DFT results

HSE run on oxygen vacancy near the a-Al₂O₃/a-In₃GaZn₂O₈ interface, 4.2 Å from interface 2 in a-Al₂O₃, coordinated by 3 Al (remark: one site in one model; one charge is only metastable; not converged with the cell's size; an unsure charge correction; a lower structure may be missing; this method missed its lab check) finished: defect level (+2/+1) above E_V of a-In₃GaZn₂O₈ = 4.40 eV, E_CBM(a-In₃GaZn₂O₈) − ε(+2/+1) = -2.14 eV, defect level (+2/+1) above E_V of a-Al₂O₃ = 4.70 eV, E_CBM(a-Al₂O₃) − ε(+2/+1) = 0.74 eV, defect level (+2/0) above E_V of a-In₃GaZn₂O₈ = 3.83 eV, E_CBM(a-In₃GaZn₂O₈) − ε(+2/0) = -1.57 eV